Simulation summary

When Li substituting for C (Li(C)) in 4H-silicon carbide (4H, C(k) site, q = +1, off-center Li (vacancy-interstitial-like), no phonon-carrier scattering, n_def = 1×10²⁰ cm⁻³, orientational average) is calculated with PBEsol (partly with r2SCAN force constants) + T-matrix and Boltzmann transport (remark: the same calculation in r2SCAN missed its lab check on dopants that give free carriers; from a small supercell, whose images affect the defect strongly; sensitive to a small gap between the defect's levels), the LTC at 300 K with the defect modelled solely by its mass difference ΔM is 420 W/m-K.

We ran PBEsol (partly with r2SCAN force constants) + T-matrix and Boltzmann transport on interstitial Cu in C in Fd-3m (neutral, 1 unpaired electron, 1e20 defects/cm³) (remark: the same calculation in r2SCAN missed its lab check; leaves out scattering by the defect's spin or reorientation; rough, as its electronic state depends on the k-points; the force constants are rough) and found that its lattice thermal conductivity κ_L at 300 K for a boundary mean free path of 20 nm is 57.6 W/m-K, its lattice thermal conductivity κ_L at 300 K for a boundary mean free path of 100 nm is 131 W/m-K and its lattice thermal conductivity κ_L at 300 K for a boundary mean free path of 1000 nm is 206 W/m-K.